## cubic diamond (C), Al-vacancy complex, charge 0, spin 1/2, about Cs symmetry, nucleus: C with 3 C at 1.51 to 1.52 Å and 1 Al at 2.06 Å, 2.73 Å from the atom with the most spin, mean of 2 alike
r2SCAN on HSE06 geometries results
remark: in a test radical the isotropic part was over 25% off the all-electron value
isotropic ¹³C hyperfine coupling constant: 41.1 MHz
dipolar part of the ¹³C hyperfine interaction, (A∥ − A_iso)/2: 12.7 MHz

## 4H-SiC, P substituting for C adjacent to the O interstitial, 4H polytype, charge 0, spin 1/2, on the quasi-cubic site of C, about C1 symmetry, nucleus: C with 4 Si at 1.87 to 1.89 Å, 4.44 Å from the atom with the most spin
PBEsol on HSE06 geometries results
remark: this charge is never the stable one; probably depends on the cell's size; sensitive to the k-mesh
isotropic ¹³C hyperfine coupling constant: 32.7 MHz
dipolar part of the ¹³C hyperfine interaction, (A∥ − A_iso)/2: 0.48 MHz
net spin within the atom's Voronoi cell: 0.011 electrons